First-principles data

At the r²SCAN+rVV10 level, Cs3Rb6Tl3Re12Te29Se [R3] shows a volume of 36.0 Å³ per atom. According to r²SCAN+rVV10, AlHCl2 [Immm] has a net moment of 0.00 μB per atom. According to HSE06, NaCa2Br5 [Cmcm] has an energy of formation of -2.08 eV per atom. At the HSE06 level, Cs2CuVTe3S [Pca21] shows a calculated least direct gap of 1.60 eV and a calculated band gap with spin-orbit coupling of 1.56 eV. At the r²SCAN+rVV10 level, Ag2MgTe2(01-11) [P-3m1] shows a surface energy of 0.40 J/m². At the HSEsol level, AuSi2P3 [P3m1] shows a calculated band gap of 0.00 eV. According to r²SCAN, GdFeNiCu [R3m] (remark: the magnetic order is undecided) has a largest atomic moment of 7.34 μB, a magnetisation of 0.86 T, a size of the spin polarisation at Fermi level of 47 % and a lead of parallel spins over the best other order of -55 meV per magnetic atom. At the r²SCAN level, Y2Cu3Zn14(11-20) [R-3m] shows a surface energy of 1.36 J/m².